First-principles data

monoclinic IrNi7GeSi7 [Pm, monoclinic] was studied in optPBE-vdW, where its density of states within about 0.4 eV of the Fermi energy equals 0.303 states/eV per atom.
Within DFT-HSE06, a neutral Al monovacancy (next to 8 Al and 2 Fe) in triclinic LaFeAl11 [P-1, triclinic] (26-atom cell) is found to have a density of states within about 0.4 eV of the Fermi energy of 0.366 states/eV per atom.
Within DFT-PBEsol, a neutral Mo monovacancy in orthorhombic MoCuAl2 [Cmmm, orthorhombic] (32-atom cell) is found to have a density of states within about 0.4 eV of the Fermi energy of 0.373 states/eV per atom.
Neutral N in an interstitial position in trigonal HfCo2P2 [P-3m1, trigonal] (30-atom cell) was studied in OFR2, where its density of states within about 0.4 eV of the Fermi energy equals 0.628 states/eV per atom.
A neutral Co monovacancy in cubic SrLaCoH6 [F-43m, cubic] (36-atom cell) was studied in rev-vdW-DF2, where its density of states within about 0.4 eV of the Fermi energy equals 0.301 states/eV per atom, its spin polarisation near the Fermi level equals 1.17 % and its largest atomic spin magnetic moment equals 0.080 Bohr magnetons.
Within DFT-r2SCAN, orthorhombic PtNi5Al6 [Cmmm, orthorhombic] is found to have a density of states within about 0.4 eV of the Fermi energy of 0.420 states/eV per atom.
A neutral W vacancy (site 1 of 3) in W5Mo3 [P4/mmm] (32-atom cell) was studied in optB88-vdW, where its density of states within about 0.4 eV of the Fermi energy equals 0.605 states/eV per atom.
body-centered cubic V was studied in DFT-HSE06, where its density of states within about 0.4 eV of the Fermi energy equals 1.267 states/eV per atom.
Within DFT-HSE06, Sn on the Mg site in tetragonal Mg2WPd9 [P4/mmm, tetragonal] (1 in 8) is found to have a density of states within about 0.4 eV of the Fermi energy of 0.327 states/eV per atom.
Within AM05, tetragonal ordered CaIn0.5Ga0.5P [P4mm, tetragonal] is found to have a density of states within about 0.4 eV of the Fermi energy of 0.279 states/eV per atom.
hexagonal Mg3Y3CuZnAl [P-6, hexagonal] was studied in DFT-HSE06, where its density of states within about 0.4 eV of the Fermi energy equals 0.531 states/eV per atom.
Within HSE12s, Pt on the Ru site (13-fold site) in tetragonal MoRu3Si2 [P4/mmm, tetragonal] (1 in 12) is found to have a density of states within about 0.4 eV of the Fermi energy of 0.240 states/eV per atom.